With r²SCAN molecular dynamics, we obtain for the recoil ejection of CuF from the surface of initially bare Cu(111), then modified (added F: 6.1 per nm²) (kick along the outward normal to the group CuF as a whole with ligands that it shared with its neighbours, which has 9 Cu-Cu and 2 F-Cu bonds to the surface and whose Cu lies 1.44 Å below the highest atom, 0.66 nm² cell at 0 K, one trajectory after a recoil of 5.356 eV) (remark: may be off, as the trajectory didn't conserve energy well) an instantaneous restoring force experienced by the CuF moiety at time 15.46 fs of 1.79 eV/Å, an instantaneous restoring force experienced by the CuF moiety at time 31.11 fs of 1.57 eV/Å, an instantaneous restoring force experienced by the CuF moiety at time 47.9 fs of 1.54 eV/Å, an instantaneous restoring force experienced by the CuF moiety at time 70.34 fs of 1.37 eV/Å, an instantaneous restoring force experienced by the CuF moiety at time 93.23 fs of 0.87 eV/Å and an instantaneous restoring force experienced by the CuF moiety at time 119.38 fs of 0.55 eV/Å.